First-principles data

* ordered Cd0.5Zn0.5O (010) [Cmc21, orthorhombic], 6.3 Å film: PBEsol E_vac − E_CBM 5.24 eV
* cubic BAs (110), 22.0 Å film: LDA E_vac − E_CBM 5.08 eV
* clinopyroxene CaZnGe2O6 [C2/c], (001) surface, 7.9 Å film: PBEsol E_vac − E_CBM 3.89 eV
* Pb2SnSSe2 (100) [Imm2, orthorhombic], 8.4 Å film: N12 E_vac − E_CBM 3.15 eV
* ZrGeO4 (101) [I41/a, tetragonal], 4.4 Å film: HSE06 E_vac − E_CBM 3.08 eV
* SiS2, film with its surfaces parallel to the (010) planes, about 12 Å thick, with Te for the outermost S: HSE06 E_vac − E_CBM 3.69 eV
* Hf2ZrS4Se2 [Cm, monoclinic], two-dimensional (2D) nanosheet, 2 layers: rVV10 E_vac − E_CBM 5.25 eV
* CuBiSeTe, two-dimensional (2D) nanosheet: LDA E_vac − E_CBM 4.93 eV